First-principles data

Task: estimate the r²SCAN result for BaAuAl2Ge (I4mm).
Answer: formation energy -0.61 eV per atom

Q: What does r²SCAN give for K3Sb2(NO3)2F7 (C2/m)?
A: The formation energy is -1.86 eV per atom.